Simulation summary

- adsorbed C monomer on clean NiSi(010) (Miller indices referred to the Pnma cell with shortest edge b): r²SCAN+rVV10 (remark: the thin slab distorts; the surface is metastable, as it has a lower form) shortest interatomic distance to Si at the equilibrium adsorption site (lowest in energy) 1.80 angstrom, elevation above the unadsorbed surface's outermost atom at the energetically lowest site 0.50 angstrom, Bader charge at the lowest-energy site -2.02 e, abs(ms) of the adatom from Hirshfeld partitioning, lowest-energy adsorption site 0.00 Bohr magnetons